Task: estimate the r²SCAN+D3(BJ) result for a (101̄0) slab of InPdTi (space group P6₃/mmc) (4.0 Å film).
Answer: work function 4.5 eV

Q: What does r2SCAN give for a (1 0 1) slab of Pb₂Lu (space group I4/mmm) (10.9 Å film)?
A: The work function is 3.8 eV.

Task: estimate the vdW-DF-cx result for a (1 0 0) slab of Ni₂YSiP (space group I4mm) (5.8 Å film).
Answer: work function 4.0 eV

Task: estimate the HISS result for a (1 0 1) slab of Al₃CoRu₂ (space group P4/mmm) (8.4 Å film) (remark: doubtful: the cells may be in different spin or electronic states, so their differences needn't come from the stated change).
Answer: work function 3.7 eV

Q: What does SG4 give for a (101̄1) slab of AlTa₆Ti₈ (space group R3̄) (11.8 Å film)?
A: The work function is 3.5 eV.

Task: estimate the HSE06 result for a (1 0 1) slab of Zn₂Cu₄Y (space group I4/mmm) (11.6 Å film).
Answer: work function 4.5 eV

Q: What does PBEsol give for a slab cut parallel to the (100) plane of FeScSi (about 10 Å thick (on the ordered crystal's own axes), with Ni for the outermost Fe)?
A: The work function is 4.2 eV.

Task: estimate the PBEsol result for a (1 0 0) slab of GaAg₂SrGe (space group I4mm) (4.5 Å film).
Answer: work function 3.7 eV

Task: estimate the SOGGA result for a (112̄0) slab of AlZr₄C₂Sb (space group P6̄m2) (6.7 Å film).
Answer: work function 3.3 eV

Q: What does r2SCAN give for the (100) surface of HfPd2Si2 (space group I4/mmm) (7.8 Å film)?
A: The work function is 4.7 eV.

Task: estimate the HSE06 result for the (001) surface of Ca4In2O (space group I41/amd) (13.7 Å film).
Answer: work function 3.2 eV

Task: estimate the PBEsol result for the (110) surface of SrMg2Y (space group P4/mmm) (11.1 Å film).
Answer: work function 3.3 eV

Task: estimate the HSE06 result for a (1 1 1) slab of InTi₃ (space group Pm3̄m) (7.1 Å film).
Answer: work function 4.3 eV

Q: What does HISS give for a (101̄0) slab of InRuLa (space group P6̄2m) (12.9 Å film)?
A: The work function is 2.6 eV.

Task: estimate the MGGAC result for a (11-20) film of Y2C (about 7 Å thick).
Answer: work function 2.9 eV

Task: estimate the HSE06 result for a slab cut parallel to the (001) plane of SrBa (about 10 Å thick, with La for the outermost Sr).
Answer: work function 2.3 eV